DFT results

MACE-MPA-0 (machine-learned potential) run on NbPd6Zn (space group P4/mmm), Nb_Zn^0, 32-atom cell, chemical potentials of the pure elements finished: defect formation energy = 0.06 eV
rVV10 run on VSnS3Te (space group P3m1), S_Te^0, 24-atom cell, chemical potentials of the pure elements finished: defect formation energy = -0.72 eV
r2SCAN meta-GGA run on RuRhZnSn (space group F-43m), Va_Sn^0, 32-atom cell, chemical potentials of the pure elements (remark: doubtful) finished: defect formation energy = 4.16 eV
DFT (PBEsol) run on NbW2Mo5 (space group I4/mmm), W_Nb^0, 32-atom cell, chemical potentials of the pure elements finished: defect formation energy = 0.41 eV
DFT (PBEsol) run on Pb4Sn3S5Se2 (space group Cm), Pb_Sn^0 (site 3 of 3), 42-atom cell, chemical potentials of the pure elements finished: defect formation energy = -0.19 eV
r²SCAN+rVV10 run on Ta2VW3 (space group P4/mmm), neutral vanadium-on-Ta antisite defect, 24-atom cell, chemical potentials of the pure elements finished: defect formation energy = 0.24 eV
HSE06 hybrid DFT run on Ca2BiAs (space group P4/mmm), Bi_As^0, 32-atom cell, chemical potentials of the pure elements (remark: doubtful: it includes the strain energy of another functional's geometry) finished: defect formation energy = 0.53 eV
PET-OMat-S (machine-learned potential) run on Rb2NaP (space group P6_3/mmc), Va_P^0, 32-atom cell, chemical potentials of the pure elements finished: defect formation energy = 1.89 eV
AM05 run on KNaAl2Si2 (space group P4mm), Va_Na^0, 48-atom cell, chemical potentials of the pure elements (remark: doubtful: it includes the strain energy of another functional's geometry) finished: defect formation energy = 0.71 eV
rVV10 run on ZrSnS3Se (space group Cm), neutral Zr vacancy, 36-atom cell, from the pure elements finished: defect formation energy = 6.28 eV
HSE06 hybrid DFT run on FeZn2Al6 (space group P-62m), Zn_Al^0 (13-fold site), 27-atom cell, chemical potentials of the pure elements (remark: doubtful: it includes the strain energy of another functional's geometry) finished: defect formation energy = 0.25 eV
DFT (PBEsol) run on Mg4Sn3Ge3O16 (space group P3m1), neutral Mg vacancy (site 2 of 4), 26-atom cell, from the pure elements finished: defect formation energy = 9.75 eV